- β-TiFeH (space group Pmma): r2SCAN meta-GGA bulk modulus 134 GPa
- rhombohedral Mg2CoCr3S8 (space group R-3m): r2SCAN meta-GGA bulk modulus 91 GPa
- Y6P5Se (space group C2/m): r2SCAN meta-GGA bulk modulus 90 GPa
- trigonal CaInMoF6 (space group P-31c): r²SCAN+U bulk modulus 29 GPa
- cubic ZrTiMoPd (space group F-43m): r2SCAN meta-GGA bulk modulus 169 GPa
- rhombohedral BaPdPt2In4 (space group R-3m): r2SCAN meta-GGA bulk modulus 68 GPa
- cubic Y2Rh2O7 (space group Fd-3m): r2SCAN meta-GGA bulk modulus 209 GPa
- Sc2Ni3CuSi4 (space group P-4m2): r2SCAN meta-GGA bulk modulus 154 GPa
- monoclinic Cu3Se2F2 (space group P2_1/c): r2SCAN meta-GGA bulk modulus 45 GPa
- cubic Cs2PoBr6 (space group Fm-3m): r²SCAN+rVV10 bulk modulus 15 GPa
- τ-Co21Al2B6: r2SCAN meta-GGA bulk modulus 231 GPa
- cubic K4BaU3O12 (space group Im-3m): r2SCAN meta-GGA bulk modulus 100 GPa
- Nb3V3Sb2 (space group Pmm2): r2SCAN meta-GGA bulk modulus 179 GPa
- trigonal MgTiPt (space group P-3m1): r2SCAN meta-GGA bulk modulus 120 GPa
- orthorhombic SiCl2 (space group Pnma): r²SCAN+rVV10 bulk modulus 12 GPa
- ScAgGa2 (space group P4/mmm): r2SCAN meta-GGA bulk modulus 90 GPa